Calculated properties

Task: estimate the scalar-relativistic r2SCAN result for the isolated neutral O–Rb diatomic system (lowest electronic state found, positive when Rb carries the partial positive charge).
Answer: dipole moment function μ(R) at R = 1.6 Å 3.91 D, dipole moment function μ(R) at R = 1.8 Å 5.37 D and dipole moment function μ(R) at R = 2 Å 6.65 D

Task: estimate the ωB97X-D3(BJ) result for gaseous Rh(SiH3)(chd) (chd: 1,3-cyclohexadiene).
Answer: dipole moment 4.32 D

Q: What does scalar-relativistic r2SCAN give for the isolated neutral Ar–Ca diatomic system (lowest electronic state found, positive when Ca carries the partial positive charge)?
A: The dipole moment function μ(R) at R = 0.5 Å is 1.27 D, the dipole moment function μ(R) at R = 0.6 Å is 0.98 D, the dipole moment function μ(R) at R = 0.7 Å is 0.62 D, the dipole moment function μ(R) at R = 0.8 Å is 0.63 D, the dipole moment function μ(R) at R = 0.9 Å is 0.62 D and the dipole moment function μ(R) at R = 1 Å is 0.57 D.

Task: estimate the scalar-relativistic r2SCAN result for an isolated pair of neutral S and Zn atoms (lowest electronic state found, positive if the Zn end is positive).
Answer: dipole moment function μ(R) at R = 1.1 Å 1.59 D, dipole moment function μ(R) at R = 1.2 Å 2.07 D, dipole moment function μ(R) at R = 1.3 Å 2.55 D, dipole moment function μ(R) at R = 1.4 Å 3.01 D, dipole moment function μ(R) at R = 1.5 Å 3.45 D and dipole moment function μ(R) at R = 1.6 Å 3.84 D

Task: estimate the ωB97X-D3(BJ) result for gaseous Hf(OSiH3)(MeCp)(CH3)2.
Answer: dipole moment 1.92 D

Q: What does ωB97X-D3(BJ) give for gaseous Ir(SiHCl2)(CO)2?
A: The dipole moment is 0.99 D.

Q: What does scalar-relativistic r2SCAN give for an isolated pair of neutral Be and Ru atoms (lowest electronic state found, positive if the Ru end is positive)?
A: The dipole moment function μ(R) at R = 0.9 Å is 2.74 D, the dipole moment function μ(R) at R = 1 Å is 2.39 D, the dipole moment function μ(R) at R = 1.1 Å is 0.58 D, the dipole moment function μ(R) at R = 1.2 Å is 1.30 D, the dipole moment function μ(R) at R = 1.3 Å is 1.13 D and the dipole moment function μ(R) at R = 1.4 Å is 1.33 D.

Q: What does PBE0-D3(BJ) give for gaseous Si(nPr)Cl3?
A: The dipole moment is 2.25 D, the energy of the highest occupied molecular orbital is -8.91 eV, the calculated HOMO-LUMO energy gap is 8.52 eV, the ZPVE is 262.5 kJ mol⁻¹, the S°_298 is 413 J/(mol K) and the harmonic frequency of the strongest IR band is 599 1/cm.

Task: estimate the PBE0-D3(BJ) result for gaseous [ZnMe(vinyl)]2.
Answer: dipole moment 0.68 D, energy of the highest occupied molecular orbital -7.16 eV, calculated HOMO-LUMO energy gap 5.70 eV, ZPVE 405.8 kJ mol⁻¹, S°_298 504 J/(mol K) and harmonic frequency of the strongest IR band 422 1/cm

Q: What does ωB97X-D3(BJ) give for gaseous IrHCpI(CO)?
A: The dipole moment is 5.81 D.

Task: estimate the scalar-relativistic r2SCAN result for the isolated neutral Co–Ag diatomic system (lowest electronic state found, positive when Ag carries the partial positive charge).
Answer: dipole moment function μ(R) at R = 2.2 Å -0.45 D

Q: What does ωB97M-V without VV10//ωB97X-D3(BJ) give for gaseous (COF)2 (name: oxalyl fluoride)?
A: The dipole moment is 0.00 D and the isotropic static electronic polarizability is 4.74 Å3.

Task: estimate the PBE0-D3(BJ) result for gaseous SnCl3(OMe).
Answer: dipole moment 1.49 D, energy of the highest occupied molecular orbital -8.74 eV, calculated HOMO-LUMO energy gap 5.98 eV, ZPVE 118.9 kJ mol⁻¹, S°_298 418 J/(mol K) and harmonic frequency of the strongest IR band 1086 1/cm

Task: estimate the ωB97M-V without VV10//ωB97X-D3(BJ) result for gaseous InF(NH2)2 (name: diamidofluoroindium).
Answer: dipole moment 3.18 D

Q: What does ωB97M-V without VV10//ωB97X-D3(BJ) give for gaseous CF2ClBr (name: bromochlorodifluoromethane)?
A: The dipole moment is 0.60 D and the isotropic static electronic polarizability is 7.69 Å3.

Q: What does ωB97M-V without VV10//ωB97X-D3(BJ) give for gaseous CF3CH=CHF (name: (E)-1,3,3,3-tetrafluoropropene)?
A: The dipole moment is 1.17 D and the isotropic static electronic polarizability is 6.21 Å3.

Task: estimate the ωB97M-V without VV10//ωB97X-D3(BJ) result for gaseous AuMe(PF3) (name: methyl(trifluorophosphine)gold).
Answer: dipole moment 1.74 D

Q: What does scalar-relativistic r2SCAN give for the isolated neutral Si–Sr diatomic system (lowest electronic state found, positive when Sr carries the partial positive charge)?
A: The dipole moment function μ(R) at R = 1.1 Å is 4.34 D, the dipole moment function μ(R) at R = 1.2 Å is 4.70 D, the dipole moment function μ(R) at R = 1.3 Å is 5.19 D, the dipole moment function μ(R) at R = 1.4 Å is 5.71 D, the dipole moment function μ(R) at R = 1.5 Å is 6.19 D and the dipole moment function μ(R) at R = 1.6 Å is 6.62 D.

Q: What does rev-vdW-DF2 give for gaseous V(acac)2O (from the crystal with space group P-1, 2 formula units per primitive cell)?
A: The dipole moment is 3.39 D, the lowest normal-mode frequency (harmonic) is 27 1/cm and the d_avg(V–O) is 1.909 angstrom.

Task: estimate the scalar-relativistic r2SCAN result for the isolated neutral B–La diatomic system (lowest electronic state found, positive when La carries the partial positive charge).
Answer: dipole moment function μ(R) at R = 0.15 Å 2.34 D, dipole moment function μ(R) at R = 0.2 Å 3.24 D, dipole moment function μ(R) at R = 0.25 Å 4.48 D, dipole moment function μ(R) at R = 0.3 Å 4.91 D, dipole moment function μ(R) at R = 0.35 Å 4.96 D and dipole moment function μ(R) at R = 0.4 Å 4.78 D

Task: estimate the ωB97M-V without VV10//ωB97X-D3(BJ) result for gaseous BCl2(OSiMe3) (name: dichloro(trimethylsiloxy)borane).
Answer: dipole moment 2.82 D

Q: What does PBE0-D3(BJ) give for gaseous Mo(OtBu)6?
A: The dipole moment is 0.40 D, the energy of the highest occupied molecular orbital is -6.86 eV, the calculated HOMO-LUMO energy gap is 4.69 eV, the ZPVE is 1985.4 kJ mol⁻¹, the S°_298 is 983 J/(mol K) and the harmonic frequency of the strongest IR band is 983 1/cm.

Q: What does ωB97X-D3(BJ) give for gaseous Si(CH3)3(OCH2)?
A: The dipole moment is 1.36 D.

Q: What does scalar-relativistic r2SCAN give for the isolated neutral Ag–W diatomic system (lowest electronic state found, positive when W carries the partial positive charge)?
A: The dipole moment function μ(R) at R = 0.4 Å is -0.58 D, the dipole moment function μ(R) at R = 0.45 Å is 0.84 D, the dipole moment function μ(R) at R = 0.5 Å is 1.60 D, the dipole moment function μ(R) at R = 0.6 Å is -0.29 D, the dipole moment function μ(R) at R = 0.7 Å is 2.46 D and the dipole moment function μ(R) at R = 0.8 Å is 3.02 D.